DFT results

DFT-LDA run on BaZrAl8 (C2/m) finished: D(E) averaged from about 0.2 eV below to about 0.2 eV above E_F = 0.388 states/eV per atom
GGA-PBEsol run on TiNbO4 (#65) finished: D(E) averaged from about 0.2 eV below to about 0.2 eV above E_F = 0.594 states/eV per atom
revPBE run on AgCuAl4 (#123) finished: D(E) averaged from about 0.2 eV below to about 0.2 eV above E_F = 0.329 states/eV per atom
GGA-PBEsol run on KLaH2 (#164) (remark: doubtful) finished: D(E) averaged from about 0.2 eV below to about 0.2 eV above E_F = 0.338 states/eV per atom